Computed values

VTaHfSi$_6$ [P2, #3], substitutional Ga impurity at the Si site (Ga$_{Si}$) (next to 1 Hf, 5 Si, 1 Ta and 3 V), substituted fraction x = 1/24 / PBEsol / substitution energy 0.55 eV
Cr$_2$Ag$_2$SiS$_6$ [C2/m, #12], substitutional Br impurity at the S site (BrS) (3-fold site), substituted fraction x = 1/18 / HSE06 (remark: not the ground state; doubtful: it includes the strain energy of another functional's geometry) / substitution energy 0.69 eV